Computed values

r2SCAN predicts that Zn5AuPt6 [Immm, no. 71] has a ⟨V_Bader⟩(Pt) of 17.9 Å³, a ⟨V_Bader⟩(Au) of 16.7 Å³ and a ⟨V_Bader⟩(Zn) of 10.1 Å³.